compound  method  theoretical electronic band gap [eV]
ilmenite-type NiTiO₃  HSE06  4.2